DFT results

1. Be-Si codoped zincblende AlN with 16.7% and 16.7% of the cations replaced, respectively, zero stress, one Al₃₂Be₈Si₈N₄₈ special quasirandom structure (SQS): DFT (PBEsol) (remark: not checked against measurements) energy relative to the wurtzite phase 8.7 meV per formula unit
2. rock salt GaN with Mg on 25% of the cation sites and Mo on 8.33% of the cation sites, stress-free, one quasi-random Ga32Mg12Mo4N48 cell: DFT-LDA (remark: the same calculation in r2SCAN+rVV10 missed its lab check) energy relative to the wurtzite phase 370.4 meV per formula unit
3. layered hexagonal ZnS doped with 16.7 cat% Ca, held flat, zero stress, one Zn₄₀Ca₈S₄₈ special quasirandom structure (SQS): DFT (PBEsol) (remark: not checked against measurements) energy relative to the wurtzite phase 230.1 meV per formula unit
4. layered hexagonal GaN alloyed with Zn and W (37.5% and 12.5% of the cation sublattice, respectively), flat layers imposed, zero stress, one Ga₂₄Zn₁₈W₆N₄₈ special quasirandom structure (SQS): DFT-LDA (remark: not checked against measurements; a structure has almost no gap, so the k-mesh may be too coarse; an electronic state is unsure) energy relative to the wurtzite phase 203.1 meV per formula unit
5. rock salt Al0.67Sc0.33N with Zn on 2.08% of the cation sites and Si on 2.08% of the cation sites, stress-free, one quasi-random Al30Sc16SiZnN48 cell: r2SCAN meta-GGA (remark: the same calculation in r2SCAN+rVV10 missed its lab check) energy relative to the wurtzite phase 169.1 meV per formula unit
6. rock salt Zn0.67Mg0.33O with uncompensated vacancies on 4.17% of the O sites, zero stress, one Zn₃₂Mg₁₆O₄₆ special quasirandom structure (SQS): DFT-LDA (remark: the same calculation in r2SCAN+rVV10 missed its lab check) energy relative to the wurtzite phase 74.7 meV per formula unit
7. Be-doped rocksalt Zn₀.₆₇Mg₀.₃₃O with 4.17% of the cation sites substituted, zero stress, one Zn₃₀Mg₁₆Be₂O₄₈ special quasirandom structure (SQS): HSE06 on r²SCAN+rVV10 geometries (remark: the same calculation in r2SCAN+rVV10 missed its lab check) energy relative to the wurtzite phase 143.3 meV per formula unit
8. layered hexagonal ZnS doped with 16.7 cat% Cd, held flat, zero stress, one Zn₄₀Cd₈S₄₈ special quasirandom structure (SQS): DFT (PBEsol) (remark: not checked against measurements) energy relative to the wurtzite phase 314.0 meV per formula unit
9. layered hexagonal AlN alloyed with Mg and Ge (4.17% and 4.17% of the cation sublattice, respectively), flat layers imposed, zero stress, one Al₄₄Mg₂Ge₂N₄₈ special quasirandom structure (SQS): r²SCAN+rVV10 (remark: not checked against measurements) energy relative to the wurtzite phase 227.9 meV per formula unit
10. rock salt Al0.75Sc0.25N with Ti on 8.33% of the cation sites and C on 8.33% of the anion sites, stress-free, one quasi-random Al32Sc12Ti4C4N44 cell: r²SCAN+rVV10 (remark: this method missed its lab check) energy relative to the wurtzite phase 118.1 meV per formula unit
11. Na-Y codoped zincblende ZnO with 4.17% and 4.17% of the cations replaced, respectively, zero stress, one Zn₄₄Na₂Y₂O₄₈ special quasirandom structure (SQS): r²SCAN+rVV10 (remark: not checked against measurements) energy relative to the wurtzite phase 34.0 meV per formula unit
12. zinc blende AlN with Y on 8.33% of the cation sites, stress-free, one quasi-random Al44Y4N48 cell: r2SCAN meta-GGA (remark: not checked against measurements) energy relative to the wurtzite phase 33.5 meV per formula unit
13. Ca-Sn codoped zincblende AlN with 16.7% and 16.7% of the cations replaced, respectively, zero stress, one Al₃₂Ca₈Sn₈N₄₈ special quasirandom structure (SQS): r²SCAN+rVV10 (remark: not checked against measurements) energy relative to the wurtzite phase 37.7 meV per formula unit
14. layered hexagonal (held flat) AlN with Be on 16.7% of the cation sites and Ge on 16.7% of the cation sites, stress-free, one quasi-random Al32Be8Ge8N48 cell: r²SCAN+rVV10 (remark: not checked against measurements) energy relative to the wurtzite phase 326.2 meV per formula unit
15. sphalerite-structure ZnO:Co (8.33 at.% of cations), zero stress, one Zn₄₄Co₄O₄₈ special quasirandom structure (SQS): DFT-LDA (remark: not checked against measurements; a structure has almost no gap, so the k-mesh may be too coarse; an electronic state is unsure) energy relative to the wurtzite phase 7.9 meV per formula unit
16. Zn-W codoped zincblende GaN with 12.5% and 4.17% of the cations replaced, respectively, zero stress, one Ga₄₀Zn₆W₂N₄₈ special quasirandom structure (SQS): DFT-LDA (remark: not checked against measurements) energy relative to the wurtzite phase 0.6 meV per formula unit
17. layered hexagonal ZnO alloyed with Na and In (16.7% and 16.7% of the cation sublattice, respectively), flat layers imposed, zero stress, one Zn₃₂Na₈In₈O₄₈ special quasirandom structure (SQS): DFT (PBEsol) (remark: not checked against measurements) energy relative to the wurtzite phase 42.6 meV per formula unit
18. AlN in the NaCl (B1) structure containing 4.17% indium and 4.17% gadolinium on the metal sites, zero stress, one Al₄₄In₂Gd₂N₄₈ special quasirandom structure (SQS): r2SCAN meta-GGA (remark: the same calculation in r2SCAN+rVV10 missed its lab check) energy relative to the wurtzite phase 432.0 meV per formula unit
19. Li-Hf codoped zincblende GaN with 2.08% and 4.17% of the cations replaced, respectively, zero stress, one Ga₄₅Hf₂LiN₄₈ special quasirandom structure (SQS): r²SCAN+rVV10 (remark: not checked against measurements) energy relative to the wurtzite phase 24.6 meV per formula unit
20. layered h-Al₀.₆₇Sc₀.₃₃N (constrained flat) doped with 4.17 cat.% Si and with C on 4.17% of the anion sites, zero stress, one Al₃₀Sc₁₆Si₂C₂N₄₆ special quasirandom structure (SQS): r2SCAN meta-GGA (remark: not checked against measurements) energy relative to the wurtzite phase 122.3 meV per formula unit
21. layered hexagonal BeO doped with 33.3 cat% Zn, held flat, zero stress, one Be₃₂Zn₁₆O₄₈ special quasirandom structure (SQS): DFT-LDA (remark: not checked against measurements) energy relative to the wurtzite phase 280.7 meV per formula unit
22. layered hexagonal GaN alloyed with Mg and Sn (25% and 25% of the cation sublattice, respectively), flat layers imposed, zero stress, one Ga₂₄Mg₁₂Sn₁₂N₄₈ special quasirandom structure (SQS): DFT (PBEsol) (remark: not checked against measurements) energy relative to the wurtzite phase 268.9 meV per formula unit
23. rock salt AlN with Mg on 12.5% of the cation sites and Hf on 12.5% of the cation sites, stress-free, one quasi-random Al36Mg6Hf6N48 cell: DFT (PBEsol) (remark: the same calculation in r2SCAN+rVV10 missed its lab check) energy relative to the wurtzite phase 63.9 meV per formula unit
24. zinc blende Al0.67Sc0.33N with Zn on 8.33% of the cation sites and Hf on 8.33% of the cation sites, stress-free, one quasi-random Al24Sc16Hf4Zn4N48 cell: r2SCAN meta-GGA (remark: not checked against measurements) energy relative to the wurtzite phase 118.9 meV per formula unit
25. layered hexagonal Al₀.₆₇Sc₀.₃₃N alloyed with Ca and Ti (4.17% and 4.17% of the cation sublattice, respectively), flat layers imposed, zero stress, one Al₂₈Sc₁₆Ti₂Ca₂N₄₈ special quasirandom structure (SQS): r²SCAN+rVV10 (remark: not checked against measurements) energy relative to the wurtzite phase 54.8 meV per formula unit
26. rock salt ZnO with S on 8.33% of the anion sites, unstrained Zn₄₈O₄₄S₄ supercell: DFT-LDA (remark: the same calculation in r2SCAN+rVV10 missed its lab check) energy relative to the wurtzite phase 281.6 meV per formula unit
27. Be-Hf codoped zincblende GaN with 4.17% and 4.17% of the cations replaced, respectively, zero stress, one Ga₄₄Be₂Hf₂N₄₈ special quasirandom structure (SQS): HSE06 on r²SCAN+rVV10 geometries (remark: not checked against measurements) energy relative to the wurtzite phase 30.5 meV per formula unit
28. layered h-Al₀.₇₅Sc₀.₂₅N (constrained flat) doped with 4.17 cat.% Ca and with O on 4.17% of the anion sites, zero stress, one Al₃₄Sc₁₂Ca₂N₄₆O₂ special quasirandom structure (SQS): DFT (PBEsol) (remark: not checked against measurements) energy relative to the wurtzite phase 86.9 meV per formula unit
29. layered hexagonal GaN alloyed with Mg and Sn (8.33% and 8.33% of the cation sublattice, respectively), flat layers imposed, zero stress, one Ga₄₀Mg₄Sn₄N₄₈ special quasirandom structure (SQS): DFT-LDA (remark: not checked against measurements) energy relative to the wurtzite phase 397.5 meV per formula unit
30. Al₀.₇₅Sc₀.₂₅N in the NaCl (B1) structure containing 4.17% magnesium and 4.17% silicon on the metal sites, zero stress, one Al₃₂Sc₁₂Si₂Mg₂N₄₈ special quasirandom structure (SQS): HSE06 on r²SCAN+rVV10 geometries (remark: the same calculation in r2SCAN+rVV10 missed its lab check) energy relative to the wurtzite phase 176.4 meV per formula unit
31. layered hexagonal AlN alloyed with Be and Zr (4.17% and 4.17% of the cation sublattice, respectively), flat layers imposed, zero stress, one Al₄₄Be₂Zr₂N₄₈ special quasirandom structure (SQS): DFT-LDA (remark: not checked against measurements) energy relative to the wurtzite phase 164.1 meV per formula unit
32. layered hexagonal (held flat) ZnO with Mn on 16.7% of the cation sites, stress-free, one quasi-random Zn40Mn8O48 cell: DFT-LDA (remark: not checked against measurements; a structure has almost no gap, so the k-mesh may be too coarse; sensitive to the k-mesh or electronic state) energy relative to the wurtzite phase 106.7 meV per formula unit